Computed values

| formula | space group | functional | remark | result |
|---|---|---|---|---|
| junction between In0.0625Al0.9375As0.25Sb0.75 and GaSb on GaSb(110) | - | HSE06 with spin–orbit coupling | - | CBO (GaSb relative to In0.0625Al0.9375As0.25Sb0.75) -0.361 eV; VBO (In0.0625Al0.9375As0.25Sb0.75 relative to GaSb) -0.531 eV; calculated Eg(In0.0625Al0.9375As0.25Sb0.75) 1.49 eV; calculated Eg(GaSb) 0.593 eV |
| Fm-3m Ir(111) on P-3m1 BaMg2As2(0001) | - | r2SCAN+rVV10 | - | shortest interatomic distance across the interface 2.46 angstrom; interface dipole potential step ΔV 2.56 eV |
| ZrNi3(10-10)/Cu(100), fit 3 | - | r2SCAN+rVV10 | - | W_sep 3.81 J m⁻²; shortest interatomic distance across the interface 2.36 angstrom; contact potential across the interface 0.345 eV |
| ScB2(10-11)/Cu(111) | - | r2SCAN+rVV10 | - | W_sep 3.14 J m⁻²; shortest interatomic distance across the interface 2.11 angstrom; contact potential across the interface -1.12 eV |
| Mo3Te4(10-11)/Ti5Si3(10-10), fit 2 | - | r2SCAN+rVV10 | - | W_sep 2.18 J m⁻²; shortest interatomic distance across the interface 2.55 angstrom; contact potential across the interface 1.42 eV |
| Li3Sb(110)/cubic ZnS(110) | - | r2SCAN+rVV10 | - | W_sep 0.661 J m⁻²; shortest interatomic distance across the interface 2.52 angstrom; interface dipole potential step ΔV -0.392 eV |
| Na(100) deposited on CuCrO2(1-102) | - | r2SCAN+rVV10 with HSE06 band edges | this method failed a lab check: a barrier's change between two metals on one substrate | n-type Schottky barrier height 1.43 eV; p-type Schottky barrier height 1.83 eV |
| P4/nmm CaHCl(001) on P63mc ZnO(11-20) | - | r2SCAN+rVV10 with HSE06 band edges | - | VBO (CaHCl relative to ZnO) 0.316 eV; CBO (CaHCl relative to ZnO) 2.72 eV |
| I4/m Nb5Te4(110) on Im-3m W(100) | - | r2SCAN+rVV10 | - | W_sep 2.48 J m⁻²; shortest interatomic distance across the interface 2.58 angstrom; contact potential across the interface -0.207 eV |
| CuZn3 intermetallic | #194 | DFT-r2SCAN | - | bulk modulus K 116 GPa |
| TlErS2(0001)/Ge(100) interface | - | r2SCAN+rVV10 with HSE06 band edges | 4f levels left out | VBO (TlErS2 relative to Ge) -0.435 eV; CBO (TlErS2 relative to Ge) 0.706 eV |
| K2PtCl6(110)/Si(110), fit 2 | - | r2SCAN+rVV10 | - | W_sep 0.804 J m⁻²; shortest interatomic distance across the interface 2.13 angstrom; interface dipole potential step ΔV 0.816 eV |